{"compound": "pristine cobalt (0001) substrate", "system": "surface Co atom (bonded to 9 Co, and to 2 C of the adsorbate; 0.2 Å above the adsorbate-free surface's top heavy atom) beside intact adsorbed acetylacetone (enol), coverage 1.19 per nm²", "method": "PBEsol ΔSCF on r2SCAN+rVV10 geometries", "remark": "its lab check passed, but had no case like this; its calibration, in a metal, may not carry over; about the mean of a spin-split line", "core-level Co 2p3/2 binding energy (from the Fermi level, calibrated to one measured line) [eV]": 778.27}
{"compound": "bare CoSi2(111), ending in a Si-Co-Si trilayer", "system": "surface Co atom (bonded to 7 Si, and to Cl of the adsorbate; 0.5 Å below the adsorbate-free surface's top heavy atom) beside reacted SiH2Cl2 (split into ClH2Si (on Co and Si) and Cl (on Co and Si)), coverage 0.91 per nm²", "method": "RPBE ΔSCF on r2SCAN+rVV10 geometries", "remark": "its lab check passed, but had no case like this; its calibration, in a metal, may not carry over; other products may be lower", "core-level Co 2p3/2 binding energy (from the Fermi level, calibrated to one measured line) [eV]": 778.30}